Calculated properties

We ran r2SCAN+rVV10 on Ru(0001) on top of BeO(11−20) (wurtzite type) and found that its metal–substrate distance is 2.25 Å.
We ran r2SCAN+rVV10 on Ni(001) on top of MgO(110) (rock salt type) and found that its metal–substrate distance is 2.08 Å.
We ran r2SCAN+rVV10 on Hf(0001) on top of LiYF4(112) (scheelite type) and found that its metal–substrate distance is 1.84 Å.
We ran r2SCAN+rVV10 on Ta(110) on top of YF3(001) (β-YF3 type) and found that its metal–substrate distance is 2.16 Å.
When Mo(110) on Y2SiO5(001) (X2 oxyorthosilicate structure) is calculated with r2SCAN+rVV10, the metal–substrate distance is 2.31 Å.
When W(110) on top of SiO2(001) (α-cristobalite structure) is calculated with r2SCAN+rVV10, the metal–substrate distance is 1.58 Å.
When Au(111) on top of ZnO(11−20) (wurtzite type) is calculated with r2SCAN+rVV10, the metal–substrate distance is 2.34 Å.
We ran r2SCAN+rVV10 on Nb(110) on top of BeO(11−20) (wurtzite type) and found that its metal–substrate distance is 2.12 Å.
We ran r2SCAN+rVV10 on Au(001) on top of YOF(0001) (rhombohedral oxyfluoride type) and found that its metal–substrate distance is 2.68 Å.
We ran r2SCAN+rVV10 on Sn(100) on top of LaScO3(100) (orthorhombic perovskite type) and found that its metal–substrate distance is 2.11 Å.
When Ni(111) on top of BeO(10−10) (wurtzite type) is calculated with r2SCAN+rVV10, the metal–substrate distance is 2.14 Å.
We ran r2SCAN+rVV10 on V(110) on top of BeAl2O4(100) (olivine type) and found that its metal–substrate distance is 1.54 Å.
We ran r2SCAN+rVV10 on Rh(001) on HfSiO4(101) (zircon structure) and found that its metal–substrate distance is 2.05 Å.
When Al(111) on top of Al2O3(11−20) (corundum structure) is calculated with r2SCAN+rVV10, the metal–substrate distance is 1.79 Å.
We ran r2SCAN+rVV10 on Re(0001) on top of Ga2O3(010) (β-gallia structure) and found that its metal–substrate distance is 1.45 Å.
We ran r2SCAN+rVV10 on CoAl(110) on top of Sr-terminated SrZrO3(101) (orthorhombic perovskite type) and found that its metal–substrate distance is 2.36 Å.